First-principles data

We ran r²SCAN+rVV10 on Zr(NEtMe)4 adsorbed on bare rutile TiO2(110) (coverage 0.65 per nm², intact) (remark: partly dissociated, with a bond stretched by over 18%; at best metastable, as a reacted form is lower in r2SCAN+rVV10; a bond of the surface opens) and found that its total Bader charge summed over the adsorbate atoms, net of nuclear charge is 0.32 e and its adsorption-induced change in vacuum level, ΔE_vac is -0.94 eV.
When atomic Br adsorbed on Al-terminated Al3Ta(110) precovered with 2.9 I per nm² (1.4 nm² cell) is calculated with rev-vdW-DF2, the q_Bader(ads) is -0.79 e, the ΔWF on adsorption is 0.09 eV and the highest adsorbate normal-mode frequency (harmonic approximation) is 145 cm^-1.
When atomic H adsorbed on Mo(321) precovered with 1.8 acac per nm² (1.67 nm² cell, acac: acetylacetonate) is calculated with rev-vdW-DF2 (remark: the layer has a lower arrangement that the search missed), the q_Bader(ads) is -0.44 e, the ΔWF on adsorption is 0.50 eV and the highest adsorbate normal-mode frequency (harmonic approximation) is 1309 cm^-1.
When MoBr2 adsorbed on Mo/Si-terminated tetragonal MoSi2(110) is calculated with rev-vdW-DF2, the q_Bader(ads) is -0.64 e, the ΔΦ upon adsorption (1 adsorbate per 1.25 nm²) is 0.18 eV and the highest adsorbate normal-mode frequency (harmonic approximation) is 258 cm^-1.
When C2H4 adsorbed on hydroxylated β-Ga2O3(010), with 5.8 terminal OH and 5.8 bridging OH per nm² (coverage 0.73 per nm², intact) is calculated with r²SCAN+rVV10, the total Bader charge summed over the adsorbate atoms, net of nuclear charge is 0.02 e and the adsorption-induced change in vacuum level, ΔE_vac is 0.05 eV.
When acac adsorbed on Ir(100) (acac: acetylacetonate) is calculated with rev-vdW-DF2, the q_Bader(ads) is -0.69 e, the ΔΦ upon adsorption (1 adsorbate per 1.19 nm²) is -0.70 eV and the highest adsorbate normal-mode frequency (harmonic approximation) is 3072 cm^-1.
When CO adsorbed on bare α-Al2O3(1-102) (coverage 0.82 per nm², intact) is calculated with r²SCAN+rVV10, the total Bader charge summed over the adsorbate atoms, net of nuclear charge is -0.04 e and the adsorption-induced change in vacuum level, ΔE_vac is -0.24 eV.
We ran rev-vdW-DF2 on SiH3SiH2SiH2/NbSi2(10-12) (Si termination, CH3 precoverage 7.8 nm⁻²) (slab area 1.53 × 10⁻¹⁴ cm² per cell) (remark: the surface itself rearranges; an adsorbed state may be short-lived; may include a further rebuilding of the surface) and found that its q_Bader(ads) is -0.44 e, its ΔWF on adsorption is 0.40 eV and its highest adsorbate normal-mode frequency (harmonic approximation) is 2151 cm^-1.
We ran r²SCAN+rVV10 on pyridine adsorbed on bare amorphous HfO2 (coverage 0.84 × 10¹⁴ cm⁻², molecular state) (remark: one small patch, and a learned potential made the glass) and found that its total Bader charge summed over the adsorbate atoms, net of nuclear charge is 0.09 e and its adsorption-induced change in vacuum level, ΔE_vac is -1.26 eV.
We ran r²SCAN+rVV10 on NH2 adsorbate on Ge(111) with a complete Ge–H termination layer (coverage 0.80 × 10¹⁴ cm⁻², molecular state) (remark: at best metastable, as a reacted form is lower in r2SCAN+rVV10; a bond of the surface opens) and found that its total Bader charge summed over the adsorbate atoms, net of nuclear charge is -0.48 e, its adsorption-induced change in vacuum level, ΔE_vac is -0.31 eV and its absolute Hirshfeld spin moment of the adsorbate is 0.13 μB.
When WOCl4 adsorbed on the silicon-terminated (112) face of tetragonal WSi2 already carrying 14.5 silicon adatoms per square nanometer (slab area 1.24 × 10⁻¹⁴ cm² per cell) is calculated with rev-vdW-DF2 (remark: the surface itself rearranges; the layer rearranges into a lower form than its reference; the search may have missed a lower arrangement of the layer), the q_Bader(ads) is -2.03 e, the ΔWF on adsorption is 0.73 eV and the highest adsorbate normal-mode frequency (harmonic approximation) is 678 cm^-1.
When Ru/Si-terminated CsCl-type RuSi(110) precovered with 13.4 O per nm², with OH adsorbed (slab area 0.97 × 10⁻¹⁴ cm² per cell) is calculated with rev-vdW-DF2 (remark: the surface itself rearranges; the layer rearranges into a lower form than its reference; may include a further rebuilding of the surface), the q_Bader(ads) is -0.77 e, the ΔWF on adsorption is -0.20 eV and the highest adsorbate normal-mode frequency (harmonic approximation) is 3678 cm^-1.
We ran r²SCAN+rVV10 on NiCp2 adsorbed on TiN(111), with a full layer of NH in the places of the next N (coverage 1.08 per nm², intact) (remark: an idealized termination) and found that its total Bader charge summed over the adsorbate atoms, net of nuclear charge is -0.01 e, its adsorbate-induced work-function shift, Δφ is 0.01 eV and its absolute Hirshfeld spin moment of the adsorbate is 1.99 μB.
When NF3 on unpassivated GaAs(110) (coverage 0.74 × 10¹⁴ cm⁻², molecular state) is calculated with r²SCAN+rVV10 (remark: at best metastable, as a reacted form is lower in r2SCAN+rVV10), the total Bader charge summed over the adsorbate atoms, net of nuclear charge is -0.03 e and the adsorption-induced change in vacuum level, ΔE_vac is -0.11 eV.
When atomic hydrogen adsorbed on the Si-terminated (111) surface of NiSi2 with 8.7 preadsorbed chlorine atoms per nm² (slab area 1.15 × 10⁻¹⁴ cm² per cell) is calculated with rev-vdW-DF2 (remark: the surface itself rearranges), the q_Bader(ads) is -0.51 e, the ΔWF on adsorption is -0.09 eV and the highest adsorbate normal-mode frequency (harmonic approximation) is 1537 cm^-1.
When AlH3(N(CH3)3) adsorbed on Al-terminated θ-CuAl2(001) precovered with 6.2 I per nm² (slab area 1.46 × 10⁻¹⁴ cm² per cell) is calculated with rev-vdW-DF2 (remark: the layer rearranges into a higher form than its reference, and a lower one may exist), the q_Bader(ads) is -0.27 e, the ΔWF on adsorption is -1.06 eV and the highest adsorbate normal-mode frequency (harmonic approximation) is 3067 cm^-1.